Calculated properties

Crystal & Space group & System & Theory & ΔE relative to the P3m1 ordered structure (20% unlike pairs) [meV atom⁻¹] \\
\hline
CdMg2S4Zn & P3m1, no. 156 & P3m1 configuration, 40% heteroatomic pairs & DFT (r2SCAN) & 0.130 \\